Calculated properties

| crystal | space group | case | functional | total magnetic moment per cell [μ_B] | largest atomic spin magnetic moment [μ_B] |
|---|---|---|---|---|---|
| Cu5As2O10 | P-1 | neutral Cu-on-As antisite, 34-atom cell | r²SCAN+rVV10 | 10 | 0.707 |